Computed values

Calculations on the reaction [C4H9S]* + WF6 → F* + [C4H9S]WF5 at a full inhibitor layer of butanethiol (bound by BuSH → C4H9S* + ½ H2; 5.6 per nm²) on bare (100) face of TiN (1.78 nm² cell, gas at 10 Pa) with transition-state theory on rev-vdW-DF2//r²SCAN+rVV10 (remark: not checked against measurements; from a constrained structure, not a true saddle; the constraint may raise the top; the reference layer relaxed to a lower form; the top may be a constrained point on the way into the layer; with estimated vibrations) yield a log10 of the reaction probability per collision (400 °C) of -17.5.

Calculations on the reaction MoCl5 → MoCl4* + Cl* at a full inhibitor layer of aniline (bound by aniline → C6H6N* + ½ H2; 4.3 per nm²) on bare NiAl(110) (0.92 nm² cell, gas at 10 Pa) with transition-state theory on optB88-vdW//r²SCAN+rVV10 (remark: not checked against measurements; from a constrained structure, not a true saddle; the adsorbed precursor is ionized, so this holds only at about one per cell; the inhibitors move aside, over an unknown barrier; the top may be a constrained point on the way into the layer; with estimated vibrations) yield a log10 of the rate constant of the reaction from the adsorbed state in s⁻¹ (400 °C) of -4.7.

Calculations on the Al₂O₃ cluster model AlF₂(H₂O)-OAl(OH)₂(H₂O) in the intermediate state of its Al–O bond-breaking reaction with HF in water (3 further explicit waters, etchant at 1 mol/L, a path on which the metal first binds the new group; at this point: with the bond whole and a new group other than water on the metal) with B3LYP-D4/C-PCM yield a Al-O distance (bond to the leaving group) of 1.783 Å.

With rev-vdW-DF2, we obtain for Rh(CH₂CHCH₂)₃* + O* → Rh(CH₂CHCH₂)₂(CH₂CHCH)* + OH* on Rh(111) (10.2 O/nm² precoverage) (1.57 nm² cell) (remark: this method missed its lab check on clean surfaces' barriers) an activation barrier from the separately adsorbed reactants of 1.61 eV.

With ωB97M-V/SMD//B3LYP-D4, we obtain for the oxidation of the Ge–Ge bond in the germanium cluster model Ge(GeH₃)₂(OH)–GeH₃ by peracetic acid in aqueous solution (3 further explicit waters, etchant at 1 mol/L, one-step oxidation) (remark: this method missed its lab check; B3LYP-D4 and ωB97M-V disagree, so the saddle may be misplaced; probably too high, as this functional overestimates saddles with a long O-O bond; ωB97M-V's barriers for Ge and SiGe are far above those from measured etch rates) a Gibbs energy barrier at 25 °C (largest rise from the reactants or any minimum reached first) of 132.0 kJ/mol, a log10 of the Eyring rate per bond in s⁻¹ (25 °C, 1 mol/L of etchant) of -10.3 and a log10 of the second-order Eyring rate constant per bond in L mol⁻¹ s⁻¹ (25 °C, dilute limit) of -10.3.

Calculations on Cr on Hf's site in monoclinic HfO2 (P21/c) (charge -2, spin 2, about C1 symmetry, nucleus: O with 3 Hf at 2.06 to 2.15 Å, 2.71 Å from the atom with the most spin) with r²SCAN on HSE06 geometries (remark: the sign means little, as η is near 1) yield a quadrupole coupling eQVzz/h of ¹⁷O of -0.74 MHz.

Calculations on an m-ZrO₂ (-101) slab in vacuum (P21/c, 8 cation layers) (with 3 × (O replaced by 2 F) on each face per 35 Å² cell) with one-shot HSE06 on r²SCAN+rVV10 orbitals and geometries (remark: not checked against measurements; the k-mesh can miss a band edge) yield an electron affinity (from the bulk band edge, mean of both faces) of 3.79 eV.

Calculations on AlBr/Mo(110) with r²SCAN+rVV10//rev-vdW-DF2 (remark: the same calculation in rev-vdW-DF2 missed its lab check on binding energies; some starts fell apart, so it may be short-lived) yield a harmonic free energy of adsorption at 10 Pa (200 °C) of -2.03 eV, a harmonic free energy of adsorption at 10 Pa (300 °C) of -1.79 eV and a harmonic free energy of adsorption at 10 Pa (400 °C) of -1.55 eV.